Computed values

Q: What does HISS give for HfNb6C2N5 [Imm2]?
A: The computed bandgap energy is 0.0 eV.

Q: What does HSE06 give for orthorhombic TaPtGe [Pnma]?
A: The formation energy per atom is -0.6 eV atom⁻¹.

Q: What does PBEsol give for orthorhombic Ru5RhCo10 [C222]?
A: The D(E) averaged from about 0.4 eV below to about 0.4 eV above EF is 1.487 states/eV per atom, the degree of spin polarisation around EF is -1.67 % and the maximum atom-resolved spin moment is 1.072 Bohr magnetons.

Task: estimate the WC result for rhombohedral Nb3Mo3SnGe [R3].
Answer: formation energy per atom -0.2 eV atom⁻¹

Q: What does r2SCAN give for orthorhombic CuFeF4 [Pbcn]?
A: The maximum atom-resolved spin moment is 3.860 Bohr magnetons.

Task: estimate the PBEsol result for orthorhombic LiHTe [Pmc2_1] (+2.25% (100) biaxial strain, out-of-plane dimension fixed).
Answer: directionally averaged hole effective mass (harmonic mean) 0.581 mₑ, E_strain 1.922 meV/atom and half-trace of the in-plane stress tensor (compression negative) 0.708 GPa

Q: What does PET-OMat-S (machine-learned potential) give for triclinic Zr10MnW [P-1]?
A: The G_VRH is 27.15 GPa, the Hill-averaged Young's modulus is 74.08 GPa, the Poisson's ratio (Voigt–Reuss–Hill average) is 0.364, the vL (polycrystal) is 4.137 km/s, the shear sound speed (polycrystalline) is 1.911 km/s and the Debye characteristic temperature from elastic data is 230.8 K.

Q: What does r2SCAN give for Mn2InTaO6 [R3]?
A: The length of lattice vector a is 5.363 Å, the c lattice constant is 14.22 Å, the mass density is 7.055 g/cm3 and the mean nearest-neighbour distance is 2.026 Å.

Q: What does r2SCAN give for monoclinic Sr2SnO4 [P2_1/c] (-0.8% [010] uniaxial strain)?
A: The cell volume per atom is 16 Å³/atom.

Q: What does r2SCAN give for trigonal Hg2Cd4S3Se3 [P3m1] (-0.8% biaxial strain parallel to (0001))?
A: The computed bandgap energy is 0.4 eV.

Q: What does r2SCAN give for Ti8MgPdZn2 [I4/mmm]?
A: The formation energy per atom is -0.2 eV atom⁻¹.

Task: estimate the optPBE-vdW result for CuAuLi8 [I41/a].
Answer: cell volume per atom 16 Å³/atom

Task: estimate the PBEsol result for trigonal Cs3Cl2Br [P-3m1] (remark: doubtful).
Answer: directionally averaged hole effective mass (harmonic mean) 2.838 mₑ

Q: What does PET-OMat-S (machine-learned potential) give for rhombohedral Rb4PtAs2 [R-3m]?
A: The K0 is 14 GPa.

Task: estimate the HSE06 result for MnAg3Se4 [I-42m] (spins alternating (110) planes).
Answer: computed bandgap energy 0.0 eV

Q: What does G0W0+BSE give for orthorhombic SrSnO3 [Pnma]?
A: The 589 nm refractive index with excitonic contributions included is 2.014.